DFT results

When Bi1 Lu1 O7 Si2 (C2) is calculated with r2SCAN meta-GGA, the heat of formation is -2.91 eV atom⁻¹.